First-principles data

r2SCAN run on MoTi3C2N2 in P4mm finished: volume = 9.9 Å³ per atom
LDA run on IrLiRb2I2Br4 in C2/m (remark: doubtful) finished: hole mass (harmonic mean over directions) = 2.252 m_e
r2SCAN run on SnCu2Te3 in Imm2, +3% isotropic strain within the (010) plane finished: longest distance from Cu to its first shell of neighbours = 2.625 Å, strain normal to the (010) plane = -1.955 %
PBEsol run on InAu4Pd in P-1 finished: volume = 17.1 Å³ per atom
MACE-MPA-0 (machine-learned potential) run on ordered Sr0.5Ca0.5PtGa in P-3m1 (remark: without LO-TO splitting) finished: highest zone-center phonon frequency = 182 cm⁻¹
rSCAN run on CoNbSi in F-43m finished: theoretical smallest direct gap = 1.429 eV
r2SCAN run on CuPtY2 in P4/mmm finished: resistivity at 300 K = 19.7 μΩ cm
r2SCAN run on ZnPt3V2 in P4/mmm, -0.75% [001] uniaxial strain finished: volume = 14.0 Å³ per atom
r2SCAN run on Nb2TaMo3 in P4mm finished: density of states within about 0.2 eV of the Fermi level = 0.622 states/eV per atom, Drude plasma energy (mean over directions) = 6.970 eV, Drude plasma energy (in the basal plane) = 7.460 eV, Drude plasma energy (along c) = 5.870 eV, resistivity times mean free path, ρλ (mean over directions) = 7.831 10⁻¹⁶ Ω m², resistivity times mean free path, ρλ (in the basal plane) = 6.855 10⁻¹⁶ Ω m²
HSE06 run on ordered Ta0.5Nb0.5C in P-6m2 finished: theoretical band gap = 0.00 eV
r2SCAN run on Sn2Pb2MgTe5 in Imm2 finished: mean electron effective mass = 0.22 electron masses
r²SCAN+SOC run on ScBa2O3 in Immm finished: density of states within about 0.2 eV of the Fermi level = 0.122 states/eV per atom